Simulation summary

* monoclinic Ga2O3, (Ge_Ga–Ca_Ga) defect complex, charge +1, spin 1/2, on the Ga site with 4 O at a mean 1.84 Å and the Ga site with 6 O at a mean 2.00 Å, about C1 symmetry, nucleus: Ga with 6 O at 1.94 to 2.09 Å, 4.4 Å from the atom with the most spin: HSE06 (remark: the isotropic part lacks core polarization) principal ⁶⁹Ga hyperfine value (smallest in size) -6.63 MHz, principal ⁶⁹Ga hyperfine value (middle in size) -8.60 MHz, principal ⁶⁹Ga hyperfine value (largest in size) -8.86 MHz